First-principles data

| compound | space group | functional | remark | result |
|---|---|---|---|---|
| cubic SrEuAuBi | #216 | r²SCAN+rVV10 | - | Eu-site μ_spin magnitude (incl. SOC) 6.88 μB; net spin magnetic moment including spin–orbit interaction 6.98 μB per formula unit |
| orthorhombic RbKAgBi | #38 | r²SCAN shifted to the HSE06 gap+SOC | - | refractive index along the a axis at 589 nm 3.73; refractive index for 589 nm light polarised parallel to the b-axis 2.90; index of refraction along c at a wavelength of 589 nm 4.46 |
| rhombohedral Ti2PTe | #160 | r2SCAN meta-GGA | - | R(450 nm) 40 %; R(550 nm) 40 %; R(633 nm) 40 %; R(650 nm) 41 % |
| hexagonal YPdPt4 | #187 | r2SCAN meta-GGA | - | average interband ε₂ between 800 and 2500 nm 45 |
| Sc3Al3C | Fd-3m | r2SCAN meta-GGA | - | R(450 nm) 55 %; R(550 nm) 53 %; R(633 nm) 50 %; R(650 nm) 50 % |
| orthorhombic NiSn4 | #70 | r2SCAN meta-GGA | - | calculated band gap 0.0 eV |
| cubic Mn | #229 | r2SCAN meta-GGA | - | R(450 nm) 30 %; R(550 nm) 36 %; R(633 nm) 33 %; R(650 nm) 32 % |
| monoclinic Rb2Co3F8 | #12 | r²SCAN+U | - | Curie temperature 2.3 K; T_MF 7.7 K; Weiss temperature θ_W 7.7 K; spin wave (SW) bandwidth W_SW 2.4 meV |
| tetragonal Ti3Ge | #139 | r2SCAN meta-GGA | - | d_NN(Ti–Ge) 2.74 Å; Ti–Ti nearest-neighbor distance 2.74 Å |
| Bi2Mg4O9 | P-3c1 | r2SCAN meta-GGA | - | E(VB) − E(VB−1) 0.00 eV |
| tetragonal CaRuSi3 | #107 | r2SCAN meta-GGA | - | average QTAIM charge of Ca 1.38 e; average QTAIM charge of Ru -1.54 e; average QTAIM charge of Si 0.05 e |
| tetragonal Au6InSn | #123 | r2SCAN meta-GGA | - | average QTAIM charge of Au -0.28 e; average QTAIM charge of In 0.93 e; average QTAIM charge of Sn 0.78 e |
| Sc5InGa3 | P63/mcm | r2SCAN meta-GGA | - | d_NN(Sc–Ga) 2.77 Å; d_NN(Sc–In) 2.94 Å; Sc–Sc nearest-neighbor distance 3.03 Å |
| LaVB4 | P6/mmm | r2SCAN meta-GGA | - | width of the hyperbolic region 0.00 eV; average interband ε₂ between 800 and 2500 nm 37 |
| monoclinic Ba2LaInSe4 | #10 | r²SCAN+rVV10 | - | mean atomic volume 33 Å³/atom |
| trigonal CsRbZrF6 | #163 | r2SCAN meta-GGA | - | average electron effective mass 0.72 m_0 |
| rhombohedral C18H48GeSi4 | #146 | r²SCAN+SOC | - | magnitude of the valence-band spin splitting 16 meV; magnitude of the conduction-band spin splitting 0.00 meV |
| trigonal LiTl2CrCl6 | #164 | HSE06 hybrid DFT | - | calculated minimum vertical gap between the valence and conduction bands 3.86 eV; calculated band-gap energy (incl. SOC) 3.84 eV |
| orthorhombic Lu5Au2Te2 | #64 | r²SCAN+rVV10 | - | unscreened free-carrier plasma energy ħω_p 1.61 eV; smallest principal value of unscreened ħω_p 0.92 eV; lowest plasmon excitation energy 14.97 eV; absorptance averaged over the solar spectrum in the opaque limit 53 %; VLT (10 nm film) 36 %; width of the hyperbolic region 0.00 eV |
| trigonal PtCrRhO6 | #163 | r2SCAN meta-GGA | - | Pt 5d PDOS per atom integrated over occupied states 7.5; E_F-referenced center of mass of the occupied Pt 5d partial DOS -4.75 eV; Cr 3d PDOS per atom integrated over occupied states 4.0; E_F-referenced center of mass of the occupied Cr 3d partial DOS -3.22 eV; Rh 4d PDOS per atom integrated over occupied states 7.0; E_F-referenced center of mass of the occupied Rh 4d partial DOS -3.49 eV |
| cubic ordered V2W0.5Mo0.5 | #216 | r2SCAN meta-GGA | - | R(450 nm) 59 %; R(550 nm) 64 %; R(633 nm) 62 %; R(650 nm) 61 % |
| monoclinic Pb2TmSbO6 | #15 | r2SCAN meta-GGA | 4f levels left out | calculated minimum vertical gap between the valence and conduction bands 3.29 eV |
| rhombohedral SrMgPd4Sb2 | #166 | r2SCAN meta-GGA | - | size of the Mg NMR quadrupolar coupling C_Q 0.360 MHz; max. NQR freq. (Mg) 0.108 MHz; V_zz at the Sb nucleus -3.76 ×10²¹ V/m²; η_Q(Sb) 0.00; size of the Sb NMR quadrupolar coupling C_Q 49.3 MHz; max. NQR freq. (Sb) 14.8 MHz |
| orthorhombic NbIrB3 | #63 | r2SCAN meta-GGA | - | D(E_F) with spin-orbit interaction 0.25 per eV per atom; cohesive energy E_c including the spin-orbit interaction 6.78 eV/atom |